Formula & Symmetry & System & Method & Remark & Result \\
\hline
Ni$_2$Si & Pnma & freestanding 1.23-nm-thick (100)-oriented thin film, 30 atomic layers, symmetric Ni termination, as-cut d$_{12}$ = 0.63 Å to the subsurface Ni layer, T = 300 K, I ∥ [001] & r2SCAN & not checked against measurements & ballistic conductance per unit width for a Fermi level shift of -0.2 eV 5.68 G₀/nm; ballistic conductance per unit width for a Fermi level shift of -0.1 eV 5.92 G₀/nm; ballistic conductance per unit width for a Fermi level shift of +0.1 eV 4.39 G₀/nm; ballistic conductance per unit width for a Fermi level shift of +0.2 eV 4.54 G₀/nm \\
HfN & Fm$\bar{3}$m & freestanding 0.39-nm-thick (111)-oriented thin film, 3 atomic layers thick, Hf-terminated top and bottom, current in the [10$\bar{1}$] direction at 300 K & PBEsol on rescaled r²SCAN geometries & not checked against measurements & width-normalized ballistic conductance 7.21 G₀/nm; ballistic conductance per unit cross-sectional area 1.44 ×10¹⁵ S/m²; ballistic conductance per unit area relative to bulk 1.23; relative conductivity σ/σ$_{bulk}$ (constant-τ approximation, same τ for both) 0.503; percentage of ballistic conductance carried by majority-spin electrons 40 % \\
TaAs & I4$_1$md & freestanding 1.17-nm-thick (001)-oriented thin film, 8 atomic planes, different top and bottom terminations (top: Ta), ordered array of 8.4 O adatoms per nm² on the upper surface, at 300 K, current flow in the better-conducting in-plane ⟨100⟩ direction & PBEsol + non-self-consistent spin-orbit coupling on rescaled r²SCAN geometries & not checked against measurements & ballistic conductance per unit width for a Fermi level shift of -0.2 eV 6.35 G₀/nm; ballistic conductance per unit width for a Fermi level shift of -0.1 eV 5.84 G₀/nm; ballistic conductance per unit width for a Fermi level shift of +0.1 eV 4.06 G₀/nm; ballistic conductance per unit width for a Fermi level shift of +0.2 eV 3.93 G₀/nm \\
WSi$_2$ & I4/mmm & freestanding 2.95-nm-thick (110)-oriented thin film, 13 atomic layers thick, [1$\bar{1}$0] transport direction, T = 300 K & PBEsol + non-self-consistent spin-orbit coupling on rescaled r²SCAN geometries & not checked against measurements & ballistic conductance per unit width for a Fermi level shift of -0.2 eV 10.3 G₀/nm; ballistic conductance per unit width for a Fermi level shift of -0.1 eV 9.06 G₀/nm; ballistic conductance per unit width for a Fermi level shift of +0.1 eV 10.4 G₀/nm; ballistic conductance per unit width for a Fermi level shift of +0.2 eV 10.4 G₀/nm \\
AlOs & Pm$\bar{3}$m & freestanding 0.43-nm-thick (111)-oriented thin film, 5 atomic layers thick, Al-terminated top and bottom, current in the [10$\bar{1}$] direction at 300 K & PBEsol + non-self-consistent spin-orbit coupling on rescaled r²SCAN geometries & not checked against measurements; functionals differ widely on its moments & width-normalized ballistic conductance 4.99 G₀/nm; ballistic conductance per unit cross-sectional area 0.894 ×10¹⁵ S/m²; ballistic conductance per unit area relative to bulk 0.715; relative conductivity σ/σ$_{bulk}$ (constant-τ approximation, same τ for both) 0.425 \\
PtAl & P213 & free-standing 1.22 nm thick (100) film, 10 atomic layers, both faces Al/Pt-terminated and cut 0.92 Å above the next Al/Pt layer, with 4.2 H atoms/nm² adsorbed in an ordered layer on the top face, 300 K, current along the more conductive in-plane <100> axis & r2SCAN & not checked against measurements & width-normalized ballistic conductance 4.79 G₀/nm; ballistic conductance per unit cross-sectional area 0.304 ×10¹⁵ S/m²; ballistic conductance per unit area relative to bulk 1.51; relative conductivity σ/σ$_{bulk}$ (constant-τ approximation, same τ for both) 1.42; ballistic conductance relative to the clean film along the same crystal direction 0.976 \\
Ru & P63/mmc & free-standing 2.99 nm thick (0001) film, 14 atomic layers, with 7.9 H atoms/nm² adsorbed in an ordered layer on the top face, 300 K, current along [11-20] & RPBE on rescaled r²SCAN geometries & not checked against measurements & ballistic conductance per unit width for a Fermi level shift of -0.2 eV 48.8 G₀/nm; ballistic conductance per unit width for a Fermi level shift of -0.1 eV 50.6 G₀/nm; ballistic conductance per unit width for a Fermi level shift of +0.1 eV 54.5 G₀/nm; ballistic conductance per unit width for a Fermi level shift of +0.2 eV 55.2 G₀/nm \\
Ta & Im$\bar{3}$m & freestanding 2.96-nm-thick (111)-oriented thin film, 31 atomic layers thick, [1$\bar{2}$1] transport direction, T = 300 K & r2SCAN & not checked against measurements; magnetic here, unlike the bulk, perhaps spuriously; functionals differ widely on its moments & width-normalized ballistic conductance 28.9 G₀/nm; ballistic conductance per unit cross-sectional area 0.757 ×10¹⁵ S/m²; ballistic conductance per unit area relative to bulk 0.441; relative conductivity σ/σ$_{bulk}$ (constant-τ approximation, same τ for both) 0.239; fraction of the ballistic conductance carried by the more conductive spin channel 50 % \\
IrSi & Pnma & freestanding 1.66-nm-thick (101)-oriented thin film, atomic layers: 24, termination: Ir on Si (both faces), unrelaxed first interlayer spacing: 0.21 Å, temperature: 300 K, current direction: [010] & RPBE on rescaled r²SCAN geometries & not checked against measurements; functionals differ widely on its moments & width-normalized ballistic conductance 13.7 G₀/nm; ballistic conductance per unit cross-sectional area 0.633 ×10¹⁵ S/m²; ballistic conductance per unit area relative to bulk 0.936; relative conductivity σ/σ$_{bulk}$ (constant-τ approximation, same τ for both) 0.768 \\
Pd2Al3 & P-3m1 & free-standing 0.63 nm thick (11-20) film, 3 atomic layers, 300 K, current along [1-100] & r2SCAN & not checked against measurements & ballistic conductance per unit width for a Fermi level shift of -0.2 eV 5.79 G₀/nm; ballistic conductance per unit width for a Fermi level shift of -0.1 eV 5.79 G₀/nm; ballistic conductance per unit width for a Fermi level shift of +0.1 eV 5.35 G₀/nm; ballistic conductance per unit width for a Fermi level shift of +0.2 eV 4.75 G₀/nm \\
Mo$_2$N & I4$_1$/amd & freestanding 0.85-nm-thick (100)-oriented thin film, 4 atomic layers thick, [010] transport direction, T = 300 K & r2SCAN & not checked against measurements & width-normalized ballistic conductance 5.90 G₀/nm; ballistic conductance per unit cross-sectional area 0.538 ×10¹⁵ S/m²; ballistic conductance per unit area relative to bulk 0.583; relative conductivity σ/σ$_{bulk}$ (constant-τ approximation, same τ for both) 0.544 \\
Ta2Si & I4/mcm & free-standing 1.03 nm thick (100) film, 10 atomic layers, both faces Si-terminated, 300 K, current along [001] & r2SCAN & not checked against measurements & ballistic conductance per unit width for a Fermi level shift of -0.2 eV 7.46 G₀/nm; ballistic conductance per unit width for a Fermi level shift of -0.1 eV 7.73 G₀/nm; ballistic conductance per unit width for a Fermi level shift of +0.1 eV 6.84 G₀/nm; ballistic conductance per unit width for a Fermi level shift of +0.2 eV 7.14 G₀/nm \\